DFT results

Task: estimate the DFT-PBEsol result for trigonal GeTaCSn in P3m1, no. 156 (pressure: 6 GPa).
Answer: lattice parameter a 3.309 Å, unit-cell parameter c 22.66 Å, crystal density 8.910 g/cc, mean distance to the closest neighbouring atom 2.261 Å, minimum first-shell distance around Ge 2.594 Å and distance from Ge to its farthest first-shell neighbor 3.309 Å

Task: estimate the PET-OMat-S (machine-learned potential) result for monoclinic ordered CuAlS0.5Se1.5 in C2, no. 5.
Answer: average volume per atom 21.2 Å^3/atom

Task: estimate the SevenNet-l3i5 (machine-learned potential) result for Pb2SnHf3O9 in P4/mmm.
Answer: average volume per atom 14.3 Å^3/atom

Task: estimate the DFT-PBEsol result for NaLuHf2O6 in Pmm2.
Answer: average volume per atom 13.4 Å^3/atom

Task: estimate the GFN1-xTB (tight binding) result for SiGe in P63/mmc.
Answer: mean density of states in a window of roughly ±0.2 eV centred on E_F 0.460 states/eV per atom, average v_F 6.459 10⁵ m/s and ΔE relative to the WZ phase 355.2 meV atom⁻¹

Task: estimate the PBEsol0 result for trigonal ordered In0.75Al0.25P0.25As0.75 in P3m1, no. 156.
Answer: calculated VBM–CBM gap 1.51 eV

Task: estimate the DFT-PBEsol result for monoclinic HfGe2SiO8 in Pm, no. 6 (-0.8% isotropic strain within the (001) plane).
Answer: energy difference ΔE with respect to the unstrained lattice 1.451 meV atom⁻¹ and mean biaxial stress (tension positive) -2.976 GPa

Q: What does HSE06@PBE give for monoclinic Rb4Si2GeCS2 in Cm, no. 8?
A: The calculated VBM–CBM gap is 1.63 eV.

Q: What does DFT-r2SCAN give for rhombohedral ordered Ga1.5In0.5O3 in R3, no. 146?
A: The average volume per atom is 10.3 Å^3/atom.

Q: What does DFT-r2SCAN give for Ge2As2Te5 in P3m1 (P3m1 order with 29% unlike pairs)?
A: The mean density of states in a window of roughly ±0.4 eV centred on E_F is 0.143 states/eV per atom.

Task: estimate the rev-vdW-DF2 result for PbBrI in P3m1.
Answer: frequency of the lowest Γ-point optical mode (negative values denote imaginary frequencies) 62.03 cm^-1

Task: estimate the DFT-PBE result for a 2D sheet of Ge2Sb2S5 (at the lattice parameters of Ge2Al2S5).
Answer: electron work function 4.62 eV